First-principles data

Compound, Theory, d(Rh–Cl) at the transition state for the bond being cleaved [angstrom], "Imaginary frequency of the transition state (magnitude, rigid slab) [cm⁻¹]", net Bader charge of the adsorbate at the transition state [e], E_ZPE(TS) − E_ZPE(IS) [eV]
dissociation of adsorbed RhCl(PF3) into adsorbed Rh(PF3) and Cl on Rh(100), rev-vdW-DF2, 3.29, 31, -0.42, -0.01